Computed values

crystal, symmetry, case, method, remark, hole mass (harmonic mean over directions) [m_e]
Ba2ZrSnO6, Fm-3m, +0.75% uniaxial strain along [111], GGA-PBE, doubtful, 1.233
HfTi3O8, Pmmm, -, LAK, -, 2.175